Relaxed structures from a DFT study of Pd on Ge's site at the Lomer edge dislocation in Ge (Fd-3m)

They can include metastable forms and reference structures, such as a clean host or a free molecule. Learned potentials proposed many of the starting structures, and made any amorphous part.

The defect in the dipole's cell (Ge559Pd, charge -2), relaxed in r2SCAN:
560
Lattice="19.962 -20.1924 -2.0262 19.9653 20.1924 1.9898 0 0 16.0607" pbc="T T T"
Ge 30.617 -4.791 -0.255
Ge 26.403 -4.94 -0.063
Ge 34.817 -4.942 -0.062
Ge 20.05 -18.034 -0.017
Ge 22.152 -16.591 -0.02
Ge 18.178 -16.539 -0.01
Ge 20.491 -12.269 -0.018
Ge 24.499 -12.274 -0.023
Ge 16.586 -12.214 -0.014
Ge 12.658 -12.092 -0.012
Ge 26.564 -10.851 -0.026
Ge 10.645 -10.768 -0.01
Ge 14.661 -10.768 -0.013
Ge 18.558 -10.794 -0.016
Ge 22.499 -10.818 -0.023
Ge 8.648 -6.774 -0.008
Ge 12.642 -6.773 -0.011
Ge 16.518 -6.609 -0.014
Ge 20.395 -6.489 -0.02
Ge 24.435 -6.44 -0.03
Ge 28.565 -6.305 -0.046
Ge 32.658 -6.31 -0.038
Ge 10.644 -5.476 -0.01
Ge 6.785 -5.266 -0.008
Ge 14.506 -5.266 -0.012
Ge 18.353 -5.057 -0.019
Ge 22.334 -5.03 -0.027
Ge 9.4 -1.31 -0.009
Ge 11.892 -1.31 -0.01
Ge 5.639 -0.82 -0.004
Ge 15.651 -0.819 -0.016
Ge 1.611 -0.741 -0.001
Ge 19.683 -0.742 -0.019
Ge 23.723 -0.684 -0.029
Ge 37.499 -0.68 -0.039
Ge 30.613 -3.234 1.845
Ge 28.24 -1.952 1.932
Ge 32.981 -1.949 1.935
Ge 19.677 -19.445 1.989
Ge 22.334 -15.158 1.989
Ge 18.361 -15.127 1.996
Ge 20.396 -13.693 1.991
Ge 24.422 -13.739 1.985
Ge 16.516 -13.585 1.994
Ge 10.645 -9.431 1.998
Ge 14.661 -9.428 1.995
Ge 18.56 -9.399 1.992
Ge 22.504 -9.363 1.983
Ge 26.569 -9.345 1.98
Ge 30.61 -9.331 1.977
Ge 8.632 -8.106 2
Ge 12.657 -8.105 1.996
Ge 16.586 -7.981 1.994
Ge 20.488 -7.918 1.987
Ge 24.503 -7.911 1.976
Ge 28.58 -7.826 1.963
Ge 10.645 -4.173 1.997
Ge 6.87 -3.903 2
Ge 14.421 -3.903 1.995
Ge 18.174 -3.639 1.989
Ge 22.16 -3.595 1.981
Ge 26.281 -3.494 1.961
Ge 34.939 -3.493 1.96
Ge 8.873 -2.598 1.998
Ge 12.418 -2.6 1.997
Ge 5.192 -2.219 2.003
Ge 16.099 -2.218 1.991
Ge 20.051 -2.153 1.987
Ge 24.078 -2.109 1.975
Ge 37.141 -2.107 1.964
Ge 8.276 1.973 2.002
Ge 13.016 1.973 1.995
Ge 4.108 2.114 2.006
Ge 17.186 2.114 1.991
Ge 21.207 2.157 1.986
Ge 25.143 2.222 1.98
Ge 36.081 2.229 1.977
Ge 28.839 2.585 1.96
Ge 32.384 2.585 1.962
Ge 10.645 3.242 1.998
Ge 6.304 3.497 2.002
Ge 14.987 3.497 1.995
Ge 19.102 3.602 1.991
Ge 23.079 3.65 1.991
Ge 26.836 3.894 1.979
Ge 34.384 3.897 1.977
Ge 30.611 4.161 1.973
Ge 8.621 7.83 1.999
Ge 12.672 7.83 1.998
Ge 16.757 7.919 1.996
Ge 20.765 7.924 1.99
Ge 24.668 7.978 1.983
Ge 28.598 8.099 1.981
Ge 10.646 9.339 1.994
Ge 14.69 9.342 1.998
Ge 18.755 9.374 1.993
Ge 22.697 9.399 1.986
Ge 26.594 9.423 1.984
Ge 24.738 13.584 1.984
Ge 20.861 13.704 1.99
Ge 16.824 13.752 1.993
Ge 22.902 15.135 1.986
Ge 18.922 15.162 1.987
Ge 30.609 -4.772 3.927
Ge 20.042 -18.039 3.998
Ge 18.167 -16.55 3.998
Ge 22.146 -16.594 3.994
Ge 20.494 -12.265 3.997
Ge 24.499 -12.271 3.993
Ge 16.585 -12.214 4.002
Ge 12.656 -12.094 4.004
Ge 10.645 -10.768 4.006
Ge 14.66 -10.769 4.002
Ge 18.558 -10.794 4
Ge 22.501 -10.814 3.992
Ge 26.567 -10.845 3.988
Ge 8.647 -6.774 4.007
Ge 12.642 -6.773 4.003
Ge 16.52 -6.608 4.001
Ge 20.398 -6.489 3.994
Ge 24.434 -6.447 3.986
Ge 28.56 -6.308 3.972
Ge 32.659 -6.309 3.974
Ge 10.644 -5.475 4.005
Ge 6.783 -5.266 4.008
Ge 14.507 -5.265 4.003
Ge 18.357 -5.057 3.997
Ge 22.339 -5.03 3.99
Ge 26.405 -4.948 3.977
Ge 34.813 -4.948 3.975
Ge 9.399 -1.31 4.006
Ge 11.892 -1.31 4.005
Ge 5.635 -0.822 4.011
Ge 15.655 -0.821 3.999
Ge 1.601 -0.745 4.013
Ge 19.69 -0.746 3.996
Ge 23.735 -0.697 3.988
Ge 37.486 -0.695 3.977
Ge 27.841 -0.564 3.969
Ge 33.382 -0.562 3.972
Ge 7.864 0.556 4.009
Ge 13.426 0.556 4.002
Ge 3.758 0.694 4.013
Ge 17.532 0.695 3.998
Ge 21.577 0.747 3.993
Ge 25.608 0.824 3.985
Ge 35.614 0.827 3.979
Ge 29.364 1.313 3.981
Ge 31.857 1.313 3.982
Ge 10.646 4.778 4.007
Ge 6.437 4.96 4.01
Ge 14.856 4.96 4.003
Ge 18.922 5.035 3.999
Ge 22.896 5.062 3.997
Ge 26.75 5.26 3.985
Ge 34.47 5.26 3.983
Ge 30.611 5.464 3.982
Ge 8.593 6.311 4.007
Ge 12.698 6.311 4.005
Ge 16.831 6.454 4.004
Ge 20.86 6.498 4
Ge 24.739 6.607 3.991
Ge 28.615 6.766 3.988
Ge 32.606 6.768 3.985
Ge 14.689 10.846 4.006
Ge 18.753 10.828 4
Ge 22.696 10.795 3.994
Ge 26.594 10.764 3.991
Ge 24.67 12.212 3.992
Ge 16.753 12.279 3.997
Ge 20.767 12.274 3.996
Ge 12.679 12.363 3.993
Ge 19.097 16.598 3.995
Ge 23.083 16.553 3.995
Ge 21.205 18.039 3.994
Ge 19.676 -19.446 6.007
Ge 22.331 -15.16 6.002
Ge 18.359 -15.129 6.003
Ge 20.395 -13.694 6.001
Ge 24.42 -13.74 5.997
Ge 16.515 -13.586 6.01
Ge 10.645 -9.43 6.013
Ge 14.662 -9.427 6.009
Ge 18.561 -9.398 6.007
Ge 22.505 -9.363 6
Ge 26.574 -9.338 5.995
Ge 30.609 -9.331 5.994
Ge 8.632 -8.106 6.015
Ge 12.657 -8.104 6.011
Ge 16.587 -7.98 6.008
Ge 20.49 -7.917 6.004
Ge 24.504 -7.911 5.998
Ge 28.589 -7.816 5.993
Ge 10.645 -4.174 6.013
Ge 6.87 -3.903 6.015
Ge 14.422 -3.903 6.011
Ge 18.176 -3.639 6.005
Ge 22.161 -3.598 6.001
Ge 26.278 -3.497 5.995
Ge 34.942 -3.498 5.994
Ge 30.611 -3.243 5.994
Ge 8.872 -2.599 6.013
Ge 12.418 -2.6 6.012
Ge 5.19 -2.22 6.019
Ge 16.1 -2.218 6.007
Ge 20.053 -2.154 6.004
Ge 24.078 -2.11 6
Ge 37.14 -2.109 5.989
Ge 28.243 -1.964 5.994
Ge 32.976 -1.964 5.996
Ge 8.274 1.972 6.017
Ge 13.017 1.972 6.01
Ge 4.103 2.113 6.021
Ge 17.189 2.113 6.005
Ge 21.212 2.153 6.002
Ge 25.161 2.213 5.998
Ge 36.059 2.215 5.992
Ge 28.838 2.594 5.994
Ge 32.382 2.593 5.996
Ge 10.645 3.241 6.013
Ge 6.301 3.496 6.016
Ge 14.989 3.496 6.01
Ge 19.107 3.6 6.006
Ge 23.088 3.641 6.002
Ge 26.837 3.902 5.996
Ge 34.382 3.903 5.994
Ge 30.61 4.169 5.995
Ge 8.621 7.831 6.014
Ge 12.673 7.83 6.013
Ge 16.756 7.921 6.012
Ge 20.763 7.927 6.004
Ge 24.669 7.978 5.999
Ge 28.6 8.097 5.997
Ge 10.647 9.339 6.011
Ge 14.687 9.346 6.013
Ge 18.754 9.376 6.007
Ge 22.697 9.4 6.001
Ge 26.596 9.422 5.998
Ge 24.736 13.584 5.999
Ge 16.823 13.745 6.007
Ge 20.857 13.703 6.004
Ge 22.898 15.135 6.002
Ge 18.916 15.163 6.003
Ge 20.047 -18.036 8.014
Ge 22.15 -16.592 8.009
Ge 18.175 -16.541 8.009
Ge 20.491 -12.268 8.01
Ge 24.499 -12.272 8.003
Ge 16.586 -12.214 8.017
Ge 12.658 -12.092 8.019
Ge 10.644 -10.768 8.02
Ge 14.66 -10.768 8.016
Ge 18.558 -10.794 8.014
Ge 22.499 -10.817 8.007
Ge 26.566 -10.847 8.001
Ge 8.647 -6.774 8.022
Ge 12.643 -6.773 8.019
Ge 16.52 -6.609 8.016
Ge 20.398 -6.489 8.011
Ge 24.434 -6.447 8.008
Ge 28.561 -6.308 8.015
Ge 32.659 -6.309 8.017
Ge 10.644 -5.476 8.021
Ge 6.783 -5.266 8.023
Ge 14.507 -5.266 8.018
Ge 18.356 -5.057 8.013
Ge 22.339 -5.03 8.012
Ge 26.405 -4.948 8.014
Ge 34.813 -4.949 8.012
Ge 9.399 -1.31 8.021
Ge 11.892 -1.311 8.02
Ge 5.634 -0.822 8.027
Ge 15.655 -0.821 8.015
Ge 1.601 -0.746 8.03
Ge 19.69 -0.746 8.013
Ge 23.734 -0.697 8.012
Ge 37.485 -0.696 8.001
Ge 27.839 -0.563 8.017
Ge 33.38 -0.563 8.021
Ge 7.863 0.556 8.024
Ge 13.426 0.556 8.017
Ge 3.758 0.694 8.028
Ge 17.532 0.695 8.013
Ge 21.577 0.747 8.011
Ge 25.608 0.825 8.011
Ge 35.613 0.825 8.005
Ge 29.363 1.313 8.008
Ge 31.856 1.312 8.009
Ge 10.646 4.778 8.021
Ge 6.435 4.96 8.024
Ge 14.857 4.959 8.017
Ge 18.923 5.034 8.013
Ge 22.895 5.062 8.006
Ge 26.75 5.26 8.007
Ge 34.47 5.259 8.005
Ge 30.611 5.464 8.008
Ge 8.593 6.31 8.021
Ge 12.698 6.31 8.02
Ge 16.832 6.452 8.016
Ge 20.86 6.498 8.009
Ge 24.739 6.606 8.006
Ge 28.615 6.766 8.005
Ge 32.605 6.768 8.002
Ge 18.752 10.828 8.016
Ge 22.694 10.795 8.008
Ge 26.594 10.764 8.006
Ge 14.683 10.854 8.02
Ge 24.669 12.212 8.007
Ge 16.751 12.281 8.018
Ge 20.764 12.275 8.012
Ge 12.667 12.376 8.021
Ge 19.096 16.594 8.015
Ge 23.081 16.553 8.011
Ge 21.202 18.038 8.011
Ge 30.61 -4.773 8.061
Ge 19.685 -19.444 10.022
Ge 22.334 -15.157 10.017
Ge 18.36 -15.129 10.021
Ge 20.395 -13.695 10.017
Ge 24.423 -13.739 10.011
Ge 16.515 -13.586 10.025
Ge 10.645 -9.431 10.028
Ge 14.662 -9.427 10.024
Ge 18.56 -9.398 10.022
Ge 22.502 -9.364 10.015
Ge 26.566 -9.348 10.009
Ge 30.609 -9.332 10.012
Ge 8.632 -8.106 10.03
Ge 12.656 -8.105 10.026
Ge 16.585 -7.981 10.023
Ge 20.487 -7.918 10.019
Ge 24.501 -7.913 10.017
Ge 28.575 -7.832 10.02
Ge 10.645 -4.174 10.028
Ge 6.87 -3.903 10.03
Ge 14.421 -3.903 10.026
Ge 18.174 -3.639 10.021
Ge 22.16 -3.595 10.02
Ge 26.282 -3.494 10.029
Ge 34.939 -3.495 10.028
Ge 8.873 -2.598 10.029
Ge 12.418 -2.6 10.028
Ge 5.191 -2.219 10.034
Ge 16.099 -2.218 10.023
Ge 20.051 -2.153 10.022
Ge 24.078 -2.108 10.025
Ge 37.14 -2.108 10.014
Ge 8.275 1.972 10.031
Ge 13.015 1.973 10.024
Ge 4.106 2.114 10.036
Ge 17.185 2.114 10.02
Ge 21.207 2.157 10.017
Ge 25.142 2.225 10.014
Ge 36.078 2.225 10.009
Ge 28.838 2.586 10.028
Ge 32.382 2.584 10.029
Ge 10.644 3.241 10.027
Ge 6.302 3.497 10.031
Ge 14.987 3.496 10.024
Ge 19.103 3.6 10.02
Ge 23.078 3.65 10.011
Ge 26.835 3.896 10.013
Ge 34.383 3.895 10.011
Ge 30.611 4.161 10.016
Ge 8.62 7.83 10.028
Ge 12.673 7.83 10.026
Ge 16.755 7.92 10.022
Ge 20.764 7.923 10.018
Ge 24.668 7.977 10.014
Ge 28.598 8.098 10.012
Ge 10.646 9.339 10.03
Ge 14.687 9.347 10.026
Ge 18.755 9.375 10.023
Ge 22.696 9.399 10.016
Ge 26.594 9.423 10.013
Ge 24.736 13.584 10.014
Ge 16.823 13.745 10.029
Ge 20.857 13.703 10.021
Ge 22.898 15.135 10.018
Ge 18.916 15.163 10.025
Ge 30.609 -3.235 10.143
Ge 32.979 -1.952 10.057
Ge 28.239 -1.95 10.053
Ge 20.049 -18.033 12.029
Ge 22.152 -16.591 12.024
Ge 18.173 -16.543 12.028
Ge 20.491 -12.269 12.026
Ge 24.498 -12.274 12.02
Ge 16.586 -12.214 12.032
Ge 12.658 -12.093 12.034
Ge 26.563 -10.851 12.017
Ge 10.644 -10.768 12.036
Ge 14.66 -10.768 12.032
Ge 18.558 -10.794 12.03
Ge 22.499 -10.818 12.022
Ge 8.647 -6.775 12.037
Ge 12.642 -6.773 12.033
Ge 16.517 -6.609 12.031
Ge 20.394 -6.489 12.025
Ge 24.432 -6.441 12.022
Ge 28.56 -6.313 12.025
Ge 32.652 -6.305 12.033
Ge 10.643 -5.476 12.036
Ge 6.784 -5.266 12.038
Ge 14.505 -5.266 12.033
Ge 18.352 -5.057 12.029
Ge 22.332 -5.031 12.028
Ge 9.399 -1.31 12.036
Ge 11.891 -1.31 12.035
Ge 5.639 -0.82 12.042
Ge 15.651 -0.819 12.03
Ge 1.609 -0.742 12.045
Ge 19.682 -0.742 12.028
Ge 23.723 -0.682 12.028
Ge 37.498 -0.684 12.019
Ge 7.866 0.557 12.039
Ge 13.423 0.557 12.032
Ge 3.764 0.696 12.043
Ge 17.526 0.697 12.028
Ge 21.568 0.749 12.024
Ge 25.598 0.839 12.015
Ge 35.624 0.837 12.01
Ge 29.357 1.275 12.026
Ge 31.861 1.273 12.027
Ge 10.646 4.778 12.035
Ge 6.437 4.96 12.038
Ge 14.855 4.959 12.032
Ge 18.921 5.035 12.027
Ge 22.895 5.061 12.024
Ge 26.749 5.258 12.021
Ge 34.471 5.258 12.019
Ge 30.611 5.469 12.019
Ge 8.594 6.311 12.036
Ge 12.698 6.31 12.034
Ge 16.831 6.453 12.03
Ge 20.86 6.497 12.026
Ge 24.738 6.605 12.021
Ge 28.613 6.767 12.019
Ge 32.607 6.768 12.016
Ge 14.687 10.847 12.035
Ge 18.753 10.827 12.031
Ge 22.695 10.794 12.023
Ge 26.593 10.763 12.021
Ge 24.669 12.211 12.022
Ge 16.752 12.28 12.039
Ge 20.766 12.274 12.028
Ge 19.097 16.598 12.034
Ge 23.083 16.553 12.027
Ge 21.205 18.039 12.029
Ge 26.4 -4.943 12.051
Ge 34.814 -4.94 12.052
Ge 27.783 -0.57 12.081
Ge 33.433 -0.574 12.09
Ge 12.675 12.366 12.052
Ge 30.597 -4.793 12.242
Ge 19.687 -19.443 14.037
Ge 22.335 -15.157 14.033
Ge 18.361 -15.129 14.037
Ge 20.395 -13.695 14.034
Ge 24.423 -13.739 14.029
Ge 16.516 -13.586 14.039
Ge 10.645 -9.431 14.043
Ge 14.661 -9.427 14.04
Ge 18.559 -9.399 14.037
Ge 22.501 -9.365 14.03
Ge 26.562 -9.354 14.026
Ge 30.609 -9.328 14.025
Ge 8.632 -8.106 14.045
Ge 12.656 -8.105 14.041
Ge 16.585 -7.981 14.039
Ge 20.487 -7.918 14.034
Ge 24.499 -7.915 14.027
Ge 28.562 -7.839 14.023
Ge 10.645 -4.174 14.043
Ge 6.874 -3.903 14.046
Ge 14.418 -3.903 14.041
Ge 18.164 -3.637 14.035
Ge 22.139 -3.588 14.03
Ge 26.271 -3.419 14.023
Ge 34.951 -3.418 14.027
Pd 30.615 -3.153 14.023
Ge 8.875 -2.599 14.044
Ge 12.416 -2.6 14.043
Ge 5.198 -2.218 14.049
Ge 16.093 -2.217 14.038
Ge 20.036 -2.153 14.034
Ge 24.052 -2.112 14.029
Ge 37.168 -2.111 14.021
Ge 28.331 -2.036 14.013
Ge 32.892 -2.029 14.039
Ge 8.276 1.974 14.047
Ge 13.015 1.973 14.04
Ge 17.184 2.115 14.036
Ge 21.206 2.159 14.032
Ge 25.143 2.222 14.029
Ge 36.079 2.224 14.021
Ge 28.845 2.587 14.025
Ge 32.377 2.586 14.026
Ge 10.645 3.241 14.043
Ge 6.304 3.497 14.046
Ge 14.986 3.497 14.04
Ge 19.102 3.601 14.036
Ge 23.082 3.648 14.032
Ge 26.838 3.891 14.027
Ge 34.381 3.892 14.024
Ge 30.611 4.167 14.025
Ge 8.621 7.829 14.044
Ge 12.672 7.829 14.042
Ge 16.756 7.918 14.038
Ge 20.765 7.923 14.034
Ge 24.668 7.978 14.029
Ge 28.598 8.098 14.027
Ge 10.646 9.338 14.047
Ge 14.69 9.341 14.041
Ge 18.755 9.373 14.038
Ge 22.697 9.399 14.031
Ge 26.594 9.423 14.029
Ge 24.738 13.583 14.029
Ge 20.86 13.703 14.036
Ge 16.821 13.752 14.045
Ge 22.901 15.135 14.034
Ge 18.921 15.163 14.043
Ge 4.108 2.115 14.051
Ge 27.791 -0.577 15.96
Ge 33.443 -0.566 15.971
Ge 13.424 0.558 16.047
Ge 17.526 0.697 16.043
Ge 21.569 0.749 16.039
Ge 25.599 0.835 16.04
Ge 35.627 0.844 16.037
Ge 29.361 1.273 16.024
Ge 31.864 1.275 16.025
Ge 14.855 4.959 16.048
Ge 18.921 5.036 16.043
Ge 22.895 5.062 16.04
Ge 26.749 5.258 16.032
Ge 34.471 5.259 16.029
Ge 30.611 5.469 16.031
Ge 16.83 6.453 16.047
Ge 20.86 6.497 16.044
Ge 24.739 6.605 16.036
Ge 28.613 6.767 16.035
Ge 32.608 6.768 16.031
Ge 14.694 10.838 16.05
Ge 18.754 10.826 16.046
Ge 22.696 10.795 16.039
Ge 26.594 10.763 16.036
Ge 24.67 12.212 16.038
Ge 16.755 12.277 16.049
Ge 20.767 12.274 16.042
Ge 19.119 16.605 16.046
Ge 23.093 16.555 16.041
Ge 21.22 18.04 16.042
Ge 7.867 0.557 16.054
Ge 3.765 0.696 16.059
Ge 10.646 4.778 16.051
Ge 6.437 4.96 16.054
Ge 8.593 6.311 16.052
Ge 12.698 6.311 16.05
Ge 12.692 12.355 16.052
